First-principles data

Ge dangling bond (backed by two Si and one Ge) with added H near the interface of SiO2 on relaxed Si0.5Ge0.5(001), at a depth of 0.9 Å in the Si₀.₅Ge₀.₅ from interface 1
functional: HSE06
remark: one site in one model; a lower structure may be missing; this method missed its lab check
binding energy (positive if bound) relative to interstitial H 8.6 Å into the Si0.5Ge0.5 (Fermi level at the VBM of Si0.5Ge0.5): 2.11 eV
binding energy (positive if bound) relative to interstitial H 8.6 Å into the Si0.5Ge0.5 (Fermi level at mid-gap of Si0.5Ge0.5): 2.23 eV
binding energy (positive if bound) relative to interstitial H 8.6 Å into the Si0.5Ge0.5 (Fermi level at the CBM of Si0.5Ge0.5): 1.30 eV